Ba<sub>2</sub>MgAs<sub>2</sub> (space group #36) by r2SCAN => m<sub>e</sub>* 0.43 m_e
KAg<sub>2</sub>PTe<sub>4</sub> (space group #121) by r2SCAN (remark: doubtful: the gap is so narrow that the bands may be inverted) => m<sub>e</sub>* 0.59 m_e
Ag<sub>3</sub>NbSeTe<sub>3</sub> (space group #160) by HLE17 => m<sub>e</sub>* 0.50 m_e
Ca2Ge2PAs3 (space group C2) by AK13 (remark: doubtful) => m<sub>e</sub>* 0.61 m_e